Computed values

Within transition-state theory on ωB97M-V//r2SCAN+rVV10, tricarbonyl(trimethylenemethane)ruthenium adsorbed on (110)-oriented silicon terminated with one hydrogen per topmost surface atom (1.25 nm² cell) (remark: not checked against measurements) is found to have a log10 of the first-order rate constant for molecular desorption in s⁻¹ at 150 °C of 12.8.
Within transition-state theory on ωB97M-V//r2SCAN+rVV10, tetrakis(dimethylamido)hafnium adsorbed on a full inhibitor layer of 1-octanethiol (bound by OctSH + OH* → C8H17S* + H2O; 4.2 per nm²) on OH-terminated amorphous HfO2 (6.7 OH nm⁻²) (1.19 nm² cell) (remark: not checked against measurements; one patch of a glass that a learned potential made; with estimated vibrations) is found to have a log10 of the first-order rate constant for molecular desorption in s⁻¹ at 150 °C of 11.3 and a log10 of the first-order rate constant for molecular desorption in s⁻¹ at 250 °C of 12.8.
MoO2Cl2 adsorbed on a full inhibitor layer of p-toluidine (bound by toluidine → C7H8N* + ½ H2; 5.6 per nm²), less one molecule per cell, on bare TiN(100) (1.78 nm² cell) was studied in transition-state theory on optB88-vdW//r2SCAN+rVV10 (remark: not checked against measurements; it binds more strongly between the inhibitors; with estimated vibrations), where its log10 of the first-order rate constant for molecular desorption in s⁻¹ at 250 °C equals 11.5 and its log10 of the first-order rate constant for molecular desorption in s⁻¹ at 400 °C equals 12.6.
Methoxo(methyl)bis(methylcyclopentadienyl)hafnium adsorbed on (101) surface of α-cristobalite SiO2 with 4.9 Si–H bonds per nm² (1.63 nm² cell) was studied in transition-state theory on r2SCAN+rVV10 (remark: not checked against measurements), where its log10 of the first-order rate constant for molecular desorption in s⁻¹ at 150 °C equals 12.3.